formula & symmetry & system & method & DOS within ~0.4 eV of EF [states/eV per atom] \\
\hline
Ba₃Mg₄Zn₄ & I4̄2m & lanthanum dopant on a barium site, 1/9 substitution & HISS & 0.679 \\
V₆RhCo & Pm3̄ & iridium dopant on a cobalt site, 1/4 substitution & HLE17 & 1.244 \\